With DFT (PBE), we obtain for the (110) surface of tetragonal NbNO [I4<sub>1</sub>md, tetragonal] (4.2 Å slab) an ionisation energy of 5.55 eV.